We ran HSE on MgFeSnO4 (space group Imma) and found that its theoretical band gap is 1.51 eV. We ran r²SCAN on TaRhZn (space group P63/mmc) and found that its colour CIELAB (L*) is 81, its colour CIELAB (a*) is -2, its colour CIELAB (b*) is 0.00 and its colour CIELAB (C*) is 2. We ran r²SCAN on Dy2(SO3)2(SO4)·2H2O (space group C2/c) (remark: 4f levels left out) and found that its energy above hull is 29 meV/atom and its density is 4.19 g/cm³. When FeZnGe (space group Pmmm) is calculated with r²SCAN, the largest spin moment within a sphere is 2.31 μB.